Q: What does optB88-vdW//rev-vdW-DF2 give for the reaction Ru(Me-amd)2(CO)2* → Ru(Me-amd)(CO)2* + Me-amd* on Ru(10-15) precovered with 17.7 Si per nm² (1.69 nm² cell, Me-amd: N,N'-dimethylacetamidinate) (remark: the same calculation in rev-vdW-DF2 missed its lab check on clean surfaces' barriers; the surface itself rearranges; the layer is metastable; DFT didn't follow the whole path; it binds differently on the clean surface; the clean surface's cell may differ in width)?
A: The change in transition-state energy from the clean surface, with both energies relative to the gas is 3.23 eV.

Q: What does optB88-vdW//rev-vdW-DF2 give for HCOOH* dissociation to HCOO* and H* on the PhEt-covered Mo(321) surface (1.2 PhEt/nm²) (1.67 nm² cell, PhEt: ethylbenzene) (remark: the same calculation in rev-vdW-DF2 missed its lab check on clean surfaces' barriers; the clean surface's cell may differ in width)?
A: The change in transition-state energy from the clean surface, with both energies relative to the gas is -0.29 eV.

Task: estimate the RPBE//rev-vdW-DF2 result for the reaction Si2Cl6* → SiCl2SiCl3* + Cl* on Co/Si-terminated CoSi(100) precovered with 3.4 CO per nm² (1.17 nm² cell).
Answer: change in transition-state energy from the clean surface, with both energies relative to the gas 0.95 eV

Q: What does r2SCAN+rVV10//rev-vdW-DF2 give for the O2* → 2O* step on Ir(111) precovered with N,N'-dimethylacetamidinate (Me-amd) at 2.5 per nm² (1.61 nm² cell, Me-amd: N,N'-dimethylacetamidinate) (remark: the same calculation in rev-vdW-DF2 missed its lab check on clean surfaces' barriers; the clean surface's cell may differ in width)?
A: The change in transition-state energy from the clean surface, with both energies relative to the gas is -0.42 eV.

Task: estimate the RPBE//rev-vdW-DF2 result for SiCl2(ads) → SiCl(ads) + Cl(ads) on Mo3Si(110) (Si termination, C precoverage 8.9 nm⁻²) (cell cross-section 1.35 nm^2) (remark: the saddle has no imaginary mode on a rigid slab; the surface itself rearranges; may include a further rebuilding of the surface).
Answer: change in transition-state energy from the clean surface, with both energies relative to the gas 0.60 eV

Task: estimate the r2SCAN+rVV10//rev-vdW-DF2 result for the reaction SiH2Cl2* → SiH2Cl* + Cl* on Si-terminated NbSi2(10-12) precovered with 13.7 Si per nm² (1.53 nm² cell) (remark: the same calculation in rev-vdW-DF2 missed its lab check on clean surfaces' barriers; the layer has a lower arrangement that the search missed; it binds differently on the clean surface).
Answer: change in transition-state energy from the clean surface, with both energies relative to the gas 0.91 eV

Q: What does optB88-vdW//rev-vdW-DF2 give for the reaction Ti(N(CH3)2)2Cl2* → Ti(N(CH3)2)Cl2* + N(CH3)2* on Si-terminated C54-TiSi2(111) precovered with 13.9 H per nm² (1.36 nm² cell) (remark: the same calculation in rev-vdW-DF2 missed its lab check on clean surfaces' barriers; the surface itself rearranges; the layer rearranges into a higher form than its reference, and a lower one may exist; may include a further rebuilding of the surface; getting through the layer probably has a higher barrier; it binds differently on the clean surface)?
A: The change in transition-state energy from the clean surface, with both energies relative to the gas is 1.16 eV.

Q: What does r2SCAN+rVV10//rev-vdW-DF2 give for the reaction Rh(C2H4)2(acac)* → Rh(C2H4)(acac)* + C2H4* on Rh(111) precovered with 10.2 O per nm² (1.57 nm² cell, acac: acetylacetonate) (remark: the same calculation in rev-vdW-DF2 missed its lab check on clean surfaces' barriers; the energy of spin polarization is rev-vdW-DF2's; the slab's lower magnetic state isn't used; it binds differently on the clean surface; the clean surface's value is doubtful)?
A: The change in transition-state energy from the clean surface, with both energies relative to the gas is 2.09 eV.